DFT results

1. the reaction Ta((CH3)3CN)(N(CH3)2)2* → Ta(N(CH3)2)2* + (CH3)3CN* on Al-terminated Al3Ta(110): harmonic transition-state theory on RPBE//rev-vdW-DF2 (remark: the saddle has no imaginary mode on a rigid slab) log10 of the forward rate constant in s⁻¹ (200 °C) -3.6, log10 of the forward rate constant in s⁻¹ (300 °C) -0.9, log10 of the forward rate constant in s⁻¹ (400 °C) 1.0, log10 of the backward rate constant in s⁻¹ (300 °C, per site at unit coverages) 2.8
2. amorphous SiO2 with 4.1 OH per nm², etch step (*O)3SiF + NH3(g) → (*O)2SiF(NH2) + *OH (NH3 breaking the Si-O back bond), at the Si that starts bonded to F at 1.58, O at 1.60, O at 1.61 and O at 1.63 Å, whose 1.61 Å bond breaks, 1.45 nm² cell: RPBE//r2SCAN+rVV10 (remark: r2SCAN+rVV10 missed its lab check on barriers; a higher saddle may lie on the way; one patch of a glass that a learned potential made; one site of one small amorphous model; the reference surface relaxed to a lower form; the surface is metastable, as it has a lower form) activation barrier (from the adsorbed state) 1.05 eV, transition-state energy (relative to the separated reactants) 0.74 eV, reverse barrier 1.25 eV
3. aqueous [Ce(NH3)(H2O)8]³⁺, tricapped trigonal prismatic, doublet: B3LYP-D4/C-PCM with no outer waters O-H bond length of the most positive H 0.971 Å, zero-point energy 596.5 kJ/mol, coordination number of Ce 9
4. the aqueous equilibrium [Fe(CN)3(H2O)3]⁻ + CN⁻ ⇌ [Fe(CN)4(H2O)2]²⁻ + H2O, ligand, in any protonation state: cyanide: PBE0-D3(BJ)/SMD//B3LYP-D4 with no outer waters (remark: the same calculation in ωB97M-V/SMD missed its lab check; the method's mean absolute error on like measurements is 8.8 log units; a species may have a lower form) log10 of the binding constant at 25 °C 6.7